Calculated properties

Task: estimate the PBEsol result for Ba₂ZrSnO₆ (space group #123) ((110) biaxial strain, ε = +1.2%) (remark: without LO-TO splitting).
Answer: highest optical phonon frequency at Γ 744 1/cm

Task: estimate the PET-OMat-S+D3(BJ) (machine-learned potential) result for ordered GaP₀.₅As₀.₅ (space group #160) (constrained to the In₂PAs lattice) (remark: without LO-TO splitting).
Answer: highest optical phonon frequency at Γ 266 1/cm